Calculated properties

rev-vdW-DF2//r²SCAN+rVV10 predicts that the etch step (*O)2SiF2 + CH3F(g) → (*O)SiF3 + *OCH3 (CH3F breaking the Si-O back bond; once the site has reacted with 1 HF) on (101) face of low cristobalite (SiO<sub>2</sub>) bearing 4.9 F atoms per nm² (1.63 nm² cell) (remark: not checked against measurements) has an adsorption energy before reaction (negative if bound) of -0.24 eV, a reaction energy (from the separated reactants to the product) of -0.29 eV and a reaction energy (from the separated reactants to the product, at the best site found) of -0.41 eV.